Simulation summary

Ti2W4Tc (R-3m) by r2SCAN => magnetic moment 0.00 μB/atom